Calculated properties

| Compound | Case | Theory | Remark | Transition-state energy (relative to the separated reactants) [eV] | Activation barrier (from the adsorbed state) [eV] |
|---|---|---|---|---|---|
| amorphous HfO2 with 6.7 OH/nm² | reaction [C7H5O2]* + HfCl4 → Cl* + [C7H5O2]HfCl3* at a full inhibitor layer of benzoic acid (bound by PhCOOH + OH* → C7H5O2* + H2O; 5.0 per nm²), less one molecule per cell,, 1.19 nm² supercell | rev-vdW-DF2//r²SCAN+rVV10 | not checked against measurements; an unconfirmed saddle; one patch of a glass that a learned potential made | 0.24 | 0.65 |